Computed values

Formula	Method	Remark	Allen-Feldman thermal conductivity at 300 K [W/(m K)]	Thermal diffusivity at 300 K [mm²/s]
amorphous Sn–Ge–Te–Se (6 at.% Sn, 28 at.% Ge, 45 at.% Te and 21 at.% Se)	r2SCAN+rVV10	a learned potential made the glass; this method failed its lab check; its conductivities tend to be low	0.139	0.112